Simulation summary

harmonic transition-state theory on rev-vdW-DF2 run on dissociation of adsorbed BH3 into adsorbed BH2 and H on O-precovered Mo(110) (10.7 O atoms per nm²), supercell area of 1.12 nm² (remark: this method missed its lab check on clean surfaces' barriers; the layer rearranges into a higher form than its reference, and a lower one may exist; the layer rearranges into a lower form than its reference; the layer has a lower arrangement that the search missed; the barrier may be far too high, as the path may not begin at the reactant's lowest pose; the barrier may be too low, as DFT didn't follow the whole path) finished: log10 of the backward rate constant in s⁻¹ (300 °C, per site at unit coverages) = 3.2
harmonic transition-state theory on optB88-vdW//rev-vdW-DF2 run on dissociation of Nb(N(CH3)2)* into Nb* and N(CH3)2* on Si-terminated NbSi2(10-12) (remark: the same calculation in rev-vdW-DF2 missed its lab check on barriers; the surface itself rearranges) finished: log10 of the backward rate constant in s⁻¹ (300 °C, per site at unit coverages) = 6.2
harmonic transition-state theory on RPBE//rev-vdW-DF2 run on surface reaction Al(CH3)2Cl* + TiF4* → Al(CH3)2ClF* + TiF3* on the Al-terminated γ-TiAl(110) surface (remark: may include the slab's own magnetism; a much lower path may exist) finished: log10 of the backward rate constant in s⁻¹ (300 °C, per site at unit coverages) = 1.0
harmonic transition-state theory on r2SCAN+rVV10//rev-vdW-DF2 run on loss of one Cl atom from adsorbed TaCl4 to the surface, forming TaCl3* and Cl*, on Si-terminated TaSi2(10-12) (remark: the same calculation in rev-vdW-DF2 missed its lab check on barriers; the surface itself rearranges) finished: log10 of the backward rate constant in s⁻¹ (300 °C, per site at unit coverages) = 3.8
harmonic transition-state theory on RPBE//rev-vdW-DF2 run on the reaction CH3C(O)CHCC* → CH2C(O)CHCC* + H* on Si-terminated CoSi2(111) finished: log10 of the backward rate constant in s⁻¹ (300 °C, per site at unit coverages) = 6.5
harmonic transition-state theory on optB88-vdW//rev-vdW-DF2 run on reaction Mo((CH3)3CNH)((CH3)3CN)(NH2)* → Mo((CH3)3CNH2)((CH3)3CN)(NH)* on Mo/N-terminated β-Mo2N(001) (remark: the same calculation in rev-vdW-DF2 missed its lab check on barriers) finished: log10 of the backward rate constant in s⁻¹ (300 °C) = 7.1
harmonic transition-state theory on rev-vdW-DF2 run on Al(CH3)2F(ads) → Al(CH3)2(ads) + F(ads) on the W(110) surface (remark: this method missed its lab check on barriers) finished: log10 of the backward rate constant in s⁻¹ (300 °C, per site at unit coverages) = 11.4, log10 of the reaction probability per collision from the gas (300 °C) = 0.0
harmonic transition-state theory on r2SCAN+rVV10//rev-vdW-DF2 run on reaction Ru(PhEt)(chd)* + O* → Ru(chd)* + cyclo[C(CH2CH3)CH(O)CHCHCHCH]* on Ru(10-15), PhEt: ethylbenzene, chd: 1,3-cyclohexadiene (remark: the same calculation in rev-vdW-DF2 missed its lab check on barriers; the saddle is only one stage's, and another may be higher; the barrier may be far too high, as the path may not begin at the reactant's lowest pose; the path may not begin at the reactant's pose; DFT didn't follow the whole path) finished: log10 of the backward rate constant in s⁻¹ (300 °C, per site at unit coverages) = -4.7
harmonic transition-state theory on RPBE//rev-vdW-DF2 run on Si2H6* → SiH3SiH2* + H* on C49 TiSi2(021) (Si-terminated, a < c < b setting) finished: log10 of the backward rate constant in s⁻¹ (300 °C, per site at unit coverages) = 5.5, log10 of the reaction probability per collision from the gas (300 °C) = -7.6
harmonic transition-state theory on r2SCAN+rVV10//rev-vdW-DF2 run on reaction CoCp(CO)2* + H* → Co(CO)2* + CpH* on Al/Co-terminated CoAl(110) (remark: the same calculation in rev-vdW-DF2 missed its lab check on barriers; the energy of spin polarization is rev-vdW-DF2's; only an estimate, as no saddle converged; the slab's lower magnetic state isn't used) finished: log10 of the backward rate constant in s⁻¹ (300 °C, per site at unit coverages) = 3.4
harmonic transition-state theory on r2SCAN+rVV10//rev-vdW-DF2 run on SiH2I2* dissociation to SiHI2* and H* on NiSi(010) with mixed Ni/Si termination (indexed with b < a < c) (remark: the same calculation in rev-vdW-DF2 missed its lab check on barriers; a bond is so stretched that an adsorbate may be little more than its pieces) finished: log10 of the backward rate constant in s⁻¹ (300 °C, per site at unit coverages) = 6.0
harmonic transition-state theory on rev-vdW-DF2 run on Ir(CH2CHCH2)3* + H* → Ir(CH2CHCH2)2* + CH3CHCH2* step on the (110) surface of IrAl with mixed Al/Ir termination (remark: this method missed its lab check on barriers; a bond is so stretched that an adsorbate may be little more than its pieces; only an estimate, as no saddle converged) finished: log10 of the backward rate constant in s⁻¹ (300 °C, per site at unit coverages) = -15.9
harmonic transition-state theory on r2SCAN+rVV10//rev-vdW-DF2 run on bond scission in adsorbed SiCl3OC(CH3)(CHC(CH3)(O)) yielding the adsorbates SiCl2OC(CH3)(CHC(CH3)(O)) and Cl on the Si-terminated (011) facet of PtSi (cell edges b < a < c) (remark: the same calculation in rev-vdW-DF2 missed its lab check on barriers) finished: log10 of the backward rate constant in s⁻¹ (300 °C, per site at unit coverages) = -8.8, log10 of the reaction probability per collision from the gas (300 °C) = 0.0
harmonic transition-state theory on r2SCAN+rVV10//rev-vdW-DF2 run on formation of SiI* and dmap* from SiIOCH(CH2N(CH3)2)(CH3)* on the Ni-terminated (100) facet of δ-Ni2Si (indexed with b < a < c), dmap: 1-dimethylamino-2-propoxide (remark: the same calculation in rev-vdW-DF2 missed its lab check on barriers; a bond is so stretched that an adsorbate may be little more than its pieces; further bonds break past the saddle) finished: log10 of the backward rate constant in s⁻¹ (300 °C, per site at unit coverages) = 5.5
harmonic transition-state theory on RPBE//rev-vdW-DF2 run on elementary step *ScI3 → *ScI2 + *I over Sc/Si-terminated ScSi(010) (lattice parameters ordered c < a < b) (remark: the program warned about an electronic state) finished: log10 of the backward rate constant in s⁻¹ (300 °C, per site at unit coverages) = 9.0
harmonic transition-state theory on r2SCAN+rVV10//rev-vdW-DF2 run on loss of one H atom from adsorbed CH3CHCHC to the surface, forming CH3CCHC* and H*, on Al-terminated CuAl2(001) (θ phase) (remark: the same calculation in rev-vdW-DF2 missed its lab check on barriers; the surface itself rearranges) finished: log10 of the backward rate constant in s⁻¹ (300 °C, per site at unit coverages) = 7.0
harmonic transition-state theory on RPBE//rev-vdW-DF2 run on decomposition of adsorbed Ir(cyclo[C(CH2)CHCHCHCH])(1,3-cyclohexadiene) to adsorbed Ir(1,3-cyclohexadiene) and adsorbed cyclo[C(CH2)CHCHCHCH] on the (211) surface of iridium, chd: 1,3-cyclohexadiene (remark: an earlier saddle may be higher) finished: log10 of the backward rate constant in s⁻¹ (300 °C, per site at unit coverages) = 4.0
harmonic transition-state theory on RPBE//rev-vdW-DF2 run on NH3* + Cl* -> NH2* + HCl* step on the Si-terminated NiSi2(111) slab finished: log10 of the backward rate constant in s⁻¹ (300 °C, per site at unit coverages) = 13.0
harmonic transition-state theory on optB88-vdW//rev-vdW-DF2 run on WOCl4(a) + Si(a) → WOCl3(a) + SiCl(a) on tetragonal WSi2(112) (Si-terminated) (remark: the same calculation in rev-vdW-DF2 missed its lab check on barriers; the surface itself rearranges; the saddle has no imaginary mode on a rigid slab; the barrier may be far too high, as the path may not begin at the reactant's lowest pose) finished: log10 of the backward rate constant in s⁻¹ (300 °C, per site at unit coverages) = 2.8
harmonic transition-state theory on RPBE//rev-vdW-DF2 run on reaction TaCp(CO)4* → Ta(cyclo[CCHCHCHCH])(CO)4* + H* on Al-terminated Al3Ta(110) finished: log10 of the backward rate constant in s⁻¹ (300 °C, per site at unit coverages) = 4.0, log10 of the reaction probability per collision from the gas (300 °C) = -22.2
harmonic transition-state theory on RPBE//rev-vdW-DF2 run on SiClI* → SiCl* + I* on the Si-terminated tetragonal MoSi2(112) surface (remark: the surface itself rearranges) finished: log10 of the backward rate constant in s⁻¹ (300 °C, per site at unit coverages) = 7.8
harmonic transition-state theory on RPBE//rev-vdW-DF2 run on surface reaction SiF3I* → SiF3* + I* on the Si-terminated MnP-type RhSi(011) surface (axes b < a < c) finished: log10 of the backward rate constant in s⁻¹ (300 °C, per site at unit coverages) = -2.5, log10 of the reaction probability per collision from the gas (300 °C) = -13.0
harmonic transition-state theory on rev-vdW-DF2 run on elementary step *HCl → *Cl + *H on the Hf/N-terminated (100) surface of HfN (remark: this method missed its lab check on barriers; the program warned about an electronic state; probably too high; no saddle, as the path falls straight to the products; a reactant or product has no intact minimum) finished: log10 of the backward rate constant in s⁻¹ (300 °C, per site at unit coverages) = -7.4
harmonic transition-state theory on optB88-vdW//rev-vdW-DF2 run on Langmuir–Hinshelwood step SiH4* + Cl* → SiH3* + HCl* on the (111) surface of Rh precovered with 6.0 Cl per nm², supercell area of 1.01 nm² (remark: the same calculation in rev-vdW-DF2 missed its lab check on clean surfaces' barriers; a bond is so stretched that an adsorbate may be little more than its pieces; an adsorbed state may be short-lived) finished: log10 of the backward rate constant in s⁻¹ (300 °C, per site at unit coverages) = 6.9
harmonic transition-state theory on optB88-vdW//rev-vdW-DF2 run on decomposition of chemisorbed or physisorbed AlH3I to surface-bound AlH2I and H on Al/Sc-terminated Al3Sc(111) (remark: the same calculation in rev-vdW-DF2 missed its lab check on barriers; the saddle has no imaginary mode on a rigid slab) finished: log10 of the backward rate constant in s⁻¹ (300 °C, per site at unit coverages) = 5.9